| Compound | Case | Theory | Remark | Result |
|---|---|---|---|---|
| amorphous InGaZnO$_4$ with a low mass density of 4.75 g cm⁻³ | In atom (bonded to 6 O; 3.79 Å from the defect) at an O vacancy (charge +2; the missing O was bonded to 2 Ga and 1 Zn; nearest metals Ga at 2.5 Å, Ga at 2.9 Å, Zn at 3.0 Å, Ga at 3.6 Å and In at 3.8 Å) | HSE06 on r2SCAN geometries | such values missed their lab check, which had only other elements; a learned potential made the glass | quadrupole coupling C_Q of ¹¹⁵In -183 MHz |
| amorphous In-Ga-Zn-O (In:Ga:Zn = 2:1:2) | In atom (bonded to 6 O; 2.78 Å from the defect) at interstitial H (charge +1; as a hydroxyl; nearest metals In at 2.5 Å, In at 2.7 Å, In at 2.8 Å, Zn at 2.8 Å and In at 2.9 Å) | DFT-r2SCAN | such values missed their lab check, which had only other elements; a learned potential made the glass; includes a lasting rearrangement of the glass | quadrupole coupling C_Q of ¹¹⁵In 319 MHz; field-gradient asymmetry η 0.61 |
| amorphous In-Ga-Zn-O (In:Ga:Zn = 5:1:6) | In atom (bonded to 6 O at 2.09 to 2.44 Å), defect-free, melt-quenched sample 2 | DFT-r2SCAN | such values missed their lab check, which had only other elements; a learned potential made the glass; the sign means little, as η is near 1 | quadrupole coupling C_Q of ¹¹⁵In 221 MHz; field-gradient asymmetry η 0.93 |
| amorphous In-Ga-Zn oxide (In:Ga:Zn = 4:2:3) | In atom (bonded to 6 O; 3.03 Å from the defect) at interstitial H (charge +1; as a hydroxyl; nearest metals Zn at 2.4 Å, In at 2.4 Å, In at 2.7 Å, In at 2.8 Å and In at 3.0 Å) | HSE06 on r2SCAN geometries | such values missed their lab check, which had only other elements; a learned potential made the glass; the sign means little, as η is near 1 | quadrupole coupling C_Q of ¹¹⁵In -144 MHz |
| amorphous In-Ga-Zn-O (In:Ga:Zn = 5:1:3) | In atom (bonded to 5 O; 2.83 Å from the defect) at interstitial H (charge +1; as a hydroxyl; nearest metals Zn at 2.3 Å, In at 2.6 Å, In at 2.7 Å, In at 2.8 Å and In at 2.9 Å) | HSE06 on r2SCAN geometries | such values missed their lab check, which had only other elements; a learned potential made the glass | quadrupole coupling C_Q of ¹¹⁵In -208 MHz |
| amorphous-phase In$_2$O$_3$ | In atom (bonded to 5 O; 3.73 Å from the defect) at an O vacancy holding two H (charge 0; as two H on metals; the missing O was bonded to 4 In; nearest metals In at 1.8 Å, In at 2.4 Å, In at 2.5 Å, In at 3.1 Å and In at 3.7 Å) | LAK on r2SCAN geometries | such values missed their lab check, which had only other elements; a learned potential made the glass; the sign means little, as η is near 1 | quadrupole coupling C_Q of ¹¹⁵In 154 MHz |
| amorphous In-Ga-Zn oxide (In:Ga:Zn = 1:1:2) | In atom (bonded to 4 O and 1 H; to 5 O without the defect; 2.07 Å from the defect) at an O vacancy holding one H (charge +1; as H on metal; the missing O was bonded to 1 In, 1 Ga and 1 Zn; nearest metals Ga at 1.6 Å, In at 2.1 Å, Zn at 2.4 Å, Zn at 3.2 Å and Zn at 3.3 Å) | HSE06 on r2SCAN geometries | such values missed their lab check, which had only other elements; a learned potential made the glass | quadrupole coupling C_Q of ¹¹⁵In 325 MHz |
| amorphous In-Ga-Zn-O (In:Ga:Zn = 3:1:1) | In atom (bonded to 6 O; 3.30 Å from the defect) at interstitial H (charge +1; as a hydroxyl; nearest metals In at 2.5 Å, Zn at 2.6 Å, In at 2.8 Å, In at 2.8 Å and Zn at 2.8 Å) | HSE06 on r2SCAN geometries | such values missed their lab check, which had only other elements; a learned potential made the glass; includes a lasting rearrangement of the glass | quadrupole coupling C_Q of ¹¹⁵In 200 MHz |
| a-InZnO (In:Zn = 1:5) | In atom (bonded to 5 O; 3.81 Å from the defect) at an O vacancy holding two H (charge 0; as two H on metals; the missing O was bonded to 3 In; nearest metals In at 2.0 Å, In at 2.3 Å, In at 2.8 Å, Zn at 3.5 Å and Zn at 3.6 Å) | HSE06 on r2SCAN geometries | such values missed their lab check, which had only other elements; a learned potential made the glass | quadrupole coupling C_Q of ¹¹⁵In -128 MHz |
| a-InGaO (In:Ga = 3:1) | In atom (bonded to 5 O at 2.06 to 2.26 Å), defect-free, melt-quenched sample 4 | LAK on r2SCAN geometries | such values missed their lab check, which had only other elements; a learned potential made the glass | quadrupole coupling C_Q of ¹¹⁵In -188 MHz |
| amorphous In-Ga-Zn-O (In:Ga:Zn = 3:1:2) | In atom (bonded to 6 O at 2.06 to 2.41 Å), defect-free, melt-quenched sample 1 | DFT-r2SCAN | such values missed their lab check, which had only other elements; a learned potential made the glass | quadrupole coupling C_Q of ¹¹⁵In 261 MHz; field-gradient asymmetry η 0.69 |
| amorphous In-Ga oxide (In:Ga = 1:1) | In atom (bonded to 6 O; to 5 O without the defect; 3.83 Å from the defect) at an O vacancy holding one H (charge -1; as H on metal; the missing O was bonded to 2 In and 1 Ga; nearest metals In at 1.8 Å, In at 2.1 Å, Ga at 2.1 Å, In at 3.7 Å and Ga at 3.7 Å) | LAK on r2SCAN geometries | such values missed their lab check, which had only other elements; a learned potential made the glass; metals trap two of the electrons, and in HSE06 such forms are almost never as stable as charge +1 | quadrupole coupling C_Q of ¹¹⁵In -109 MHz |